| crystal | system | theory | remark | ΔE_rxn per molecule (vs uncoated surface + gas, negative if favourable) [eV] | Φ_bare [eV] |
|---|---|---|---|---|---|
| adsorbate-free Cu(100) surface | ordered monolayer of the sulfonic acid C12H26O3S (R-SO3H → RSO3* + ½ H2, R = dodecyl), 1-molecule cell, 3.94 molecules/nm² | BEEF-vdW on rev-vdW-DF2 geometries | not checked against measurements | -1.85 | 4.73 |